Calculated properties

formula & symmetry & system & theory & remark & result \\
\hline
orthorhombic LaRuIn$_4$ (001) & #51 & film thickness 7.4 Å & r2SCAN & - & density of states within about 0.2 eV of the Fermi energy 0.728 states/eV per atom \\
monoclinic HfNb$_2$Sn (100) & #11 & film thickness 4.2 Å & HSE12 & - & density of states within about 0.2 eV of the Fermi energy 0.676 states/eV per atom \\
SrNiSi2 & R3m & (11-20) surface, 3.9 Å film & r2SCAN & - & density of states within about 0.2 eV of the Fermi energy 0.604 states/eV per atom \\
MgNi6Ge6 & P6/mmm & (10-11) surface, 3.8 Å film & r2SCAN & - & density of states within about 0.2 eV of the Fermi energy 0.563 states/eV per atom \\
tetragonal Fe$_2$Al (110) & #141 & film thickness 3.8 Å & HISS & - & density of states within about 0.2 eV of the Fermi energy 0.253 states/eV per atom; maximum atom-resolved spin moment 3.192 μB \\
monoclinic Au$_4$Ag$_5$In (100) & #12 & film thickness 14.5 Å & r2SCAN+D3(BJ)-ATM & - & density of states within about 0.2 eV of the Fermi energy 0.272 states/eV per atom \\
tetragonal Ir$_8$Pt (101) & #139 & film thickness 13.9 Å & HSE06 & - & density of states within about 0.2 eV of the Fermi energy 0.804 states/eV per atom \\
tetragonal Ti$_2$WCu (110) & #123 & film thickness 6.7 Å & HSE06 & - & density of states within about 0.2 eV of the Fermi energy 0.690 states/eV per atom \\
tetragonal V$_5$MnFe$_4$ (110) & #123 & film thickness 4.0 Å & r2SCAN & doubtful & density of states within about 0.2 eV of the Fermi energy 0.779 states/eV per atom; spin polarization near E$_F$ -23.58 %; maximum atom-resolved spin moment 3.387 μB \\
tetragonal Mg$_3$AuZn$_2$ (110) & #123 & film thickness 9.3 Å & BEEF-vdW & doubtful & density of states within about 0.2 eV of the Fermi energy 0.390 states/eV per atom \\
CaInF6 & Fm-3m & (001) surface, 12.9 Å film & r2SCAN+D3(BJ) & - & density of states within about 0.2 eV of the Fermi energy 2.051 states/eV per atom \\
LaCu2SnSb & - & (110) film, about 9 Å thick ({100} on the underlying tetragonal axes), with Ag for the outermost Cu & r2SCAN & doubtful & density of states within about 0.2 eV of the Fermi energy 0.386 states/eV per atom \\
V3Mo2 & R-3m & (11-20) surface, 4.2 Å film & r2SCAN+SOC & - & density of states within about 0.2 eV of the Fermi energy 1.534 states/eV per atom \\
tetragonal Pt$_4$AgZn$_5$ (101) & #123 & film thickness 8.4 Å & PBEsol & - & density of states within about 0.2 eV of the Fermi energy 0.331 states/eV per atom \\
CrMoCN & P3m1 & - & HSE06 & - & density of states within about 0.2 eV of the Fermi energy 0.286 states/eV per atom \\
tetragonal CaPtAuAl$_2$ & #129 & - & optB88-vdW & - & density of states within about 0.2 eV of the Fermi energy 0.511 states/eV per atom \\